r²SCAN gives InSb:Bi (F-43m, N_Bi = 4.5×10²⁰ cm⁻³, 3.12% of Sb sites) (neutral dopant in a periodic supercell, lattice parameters fixed at undoped r2SCAN+rVV10 values, -43m site symmetry) (remark: not checked against measurements) an average first-shell distance around bismuth of 2.876 Å, an off-site displacement of the bismuth atom of 0.00 Å and a mean NN distance d$_{NN}$ of the replaced atom (undoped host) of 2.824 Å.